Simulation summary

Hg$_5$SSe$_2$Te$_2$ (R3m)
functional: PET-MAD-S 1.6 (machine-learned potential)
C$_{44}$: 10.80 GPa